According to rVV10, Ti5S2Se6Te2 [P3m1] has a minimum optical phonon frequency ω_min at the Γ point (imaginary modes negative) of 15.47 cm⁻¹.
At the HSE06+D3 level, InGa3Te3S [P3m1] (at 0.5 gigapascals) shows a minimum optical phonon frequency ω_min at the Γ point (imaginary modes negative) of 17.55 cm⁻¹.
At the PBEsol level, RbScC2O6 [R-3] shows a direction-averaged optical dielectric constant of 2.939, a directionally averaged long-wavelength refractive index of 1.714 and a Δn (n_e − n_o) of -0.277.
According to PBEsol, Zr3W [Immm] (at the lattice parameters of Ta3W) has a DOS near E_F (about ±0.2 eV) of 1.220 states/eV per atom, a ⟨v_F⟩ of 4.114 10⁵ m/s, a ħω_p (directional average) of 6.858 eV and a direction-averaged ρλ of 5.762 10⁻¹⁶ Ω m².